r2SCAN+rVV10 gives monoclinic C$_{15}$H$_{20}$N$_2$O$_2$ [#5] a formation enthalpy of -0.2 eV per atom.
r²SCAN predicts that monoclinic RhTe$_2$ [#12] has a mean interband ε″ (800–2500 nm) of 21.